{"formula": "ditantalum silicide", "sg": "I4/mcm, #140", "case": "freestanding 1.17 nm thick membrane with (101) surface orientation, made, 18-atomic-layer slab, Ta-terminated on both sides, unrelaxed spacing of 0.34 Å to the subsurface Si layer", "xc": "RPBE on rescaled r2SCAN geometries", "remark": "this method missed its lab check on elements' work functions", "WF [eV]": 3.87}